Task: estimate the r²SCAN-D4/SMD//B3LYP-D4 result for the Si etch reaction in which HF(aq) and H3O⁺(aq) cleave the Si-Si bond of the model cluster SiF3-SiH3 (explicit solvation by 3 extra waters, 1 molar etchant in preassociated form, associative channel) (remark: this method missed its lab check; the change with temperature is unreliable).
Answer: log10 of the per-bond transition state theory rate in s⁻¹ at 80 °C with 1 M preformed etchant complex -7.9